Simulation summary

Within r2SCAN+U, MgZnV2O6 (Cm) is found to have a first-neighbor distance r(V–O) of 1.65 angstrom, a first-neighbor distance r(Zn–O) of 1.96 angstrom and a first-neighbor distance r(Mg–O) of 1.99 angstrom.
Within r2SCAN meta-GGA, Y2TaPt4Si3 (P-4m2) is found to have an average Bader charge of Y of 1.82 e, an average Bader charge of Ta of 1.41 e, an average Bader charge of Pt of -1.75 e and an average Bader charge of Si of 0.65 e.
Within r2SCAN meta-GGA, Ca2AcSbO6 (Pc) is found to have an Ac 6d PDOS per atom integrated over occupied states of 1.1, an actinium 6d band centre (filled states only, valence band top at zero) of -2.04 eV, an Ac 5f PDOS per atom integrated over occupied states of 0.4, an actinium 5f band centre (filled states only, valence band top at zero) of -1.68 eV, a Sb 5s PDOS per atom integrated over occupied states of 0.7 and an antimony 5s band centre (filled states only, valence band top at zero) of -6.96 eV.
Within r2SCAN+rVV10, C10H10Br2O2 (Cc) is found to have a C 2p PDOS per atom integrated over occupied states of 2.7, a carbon 2p band centre (filled states only, valence band top at zero) of -4.54 eV, a H 1s PDOS per atom integrated over occupied states of 0.7, a hydrogen 1s band centre (filled states only, valence band top at zero) of -4.63 eV, an O 2p PDOS per atom integrated over occupied states of 4.5 and an oxygen 2p band centre (filled states only, valence band top at zero) of -3.23 eV.
Rb2MgNpS4 (P2/m) was studied in r2SCAN+rVV10, where its first-neighbor distance r(Np–S) equals 2.66 angstrom, its first-neighbor distance r(Mg–S) equals 2.68 angstrom and its first-neighbor distance r(Rb–S) equals 3.27 angstrom.
Within HSE06 hybrid DFT, SmDyNBrCl2 (C2/m) (remark: 4f levels left out) is found to have a calculated smallest direct gap of 3.83 eV.
Within r2SCAN meta-GGA, MgNiCu (Imma) is found to have a shear modulus μ of 54.8 GPa, a modulus of elasticity of 143 GPa, a Poisson ratio (ν) of 0.30, a ρ_calc of 6.06 g/cm3, a bulk modulus under hydrostatic loading of 121 GPa and a universal elastic anisotropy index of 0.23.
ordered YGe0.5Si0.5 (P21/m) was studied in r2SCAN meta-GGA (remark: metallic, and in good metals electrons carry most of the heat), where its bulk/shear modulus ratio equals 1.36, its P-wave velocity V_P equals 5.83 km/s, its S-wave velocity V_S equals 3.55 km/s, its average sound velocity equals 3.92 km/s, its Debye temperature equals 416 K and its κ_ph,min equals 0.91 W m-1 K-1.
La2Te2S (Ibam) was studied in r2SCAN+rVV10, where its bulk modulus equals 53 GPa.
Ti4C3O (R-3m) was studied in r2SCAN meta-GGA, where its shear modulus μ equals 162 GPa, its modulus of elasticity equals 398 GPa, its Poisson ratio (ν) equals 0.23, its ρ_calc equals 5.00 g/cm3, its bulk modulus under hydrostatic loading equals 242 GPa and its universal elastic anisotropy index equals 0.04.
Within r2SCAN+rVV10, antiperovskite Sr3SnO (Pm-3m) is found to have a stiffness matrix element C11 of 103 GPa, a stiffness matrix element C12 of 24.7 GPa and a stiffness matrix element C44 of 43.2 GPa.
PrRh3B2 (P6/mmm) was studied in r2SCAN meta-GGA, where its Pr 5d PDOS per atom integrated over occupied states equals 2.1, its barycentre of the filled part of the Pr 5d band referenced to the Fermi energy equals -3.03 eV, its Rh 4d PDOS per atom integrated over occupied states equals 8.2, its barycentre of the filled part of the Rh 4d band referenced to the Fermi energy equals -3.23 eV, its B 2p PDOS per atom integrated over occupied states equals 2.3 and its barycentre of the filled part of the B 2p band referenced to the Fermi energy equals -4.18 eV.
YScSb2 (R-3m) was studied in r2SCAN+rVV10, where its average Bader charge of Y equals 1.72 e, its average Bader charge of Sc equals 1.59 e and its average Bader charge of Sb equals -1.66 e.
Within r2SCAN meta-GGA, Np2NCl3 (C2/m) is found to have a conduction-band effective mass of 3.80 m_e.
Within r2SCAN+rVV10, La4BiSb2Se (P2/m) is found to have a calculated electronic band gap E_g with SOC included of 0.00 eV.
Fe2Pd8In (C2/m) was studied in r2SCAN meta-GGA, where its principal component of the electric field gradient at the iron site equals -1.49 ×10²¹ V/m², its asymmetry parameter of the electric field gradient at Fe equals 0.47, its principal component of the electric field gradient at the indium site equals -5.09 ×10²¹ V/m², its asymmetry parameter of the electric field gradient at In equals 0.26, its absolute value of the nuclear quadrupole coupling constant of indium equals 95.0 MHz and its highest In NQR frequency equals 15.7 MHz.